W2Ir3B5 (Imm2) by r2SCAN -> volume per atom 10.6 Å^3/atom